Calculated properties

When TaAu2 (P6/mmm) is calculated with RPA@r2SCAN, the formation energy is 0.0 eV/atom.

We ran r2SCAN-L on Ga3PtSc3Si2 (P-62m) and found that its formation energy is -0.8 eV/atom.

When IrPtRh2 (I-4m2) is calculated with DFT (PBEsol), the formation energy is 0.0 eV/atom.

We ran SevenNet-0 (machine-learned potential) on Co2NbTi (Fm-3m) and found that its formation energy is -0.2 eV/atom.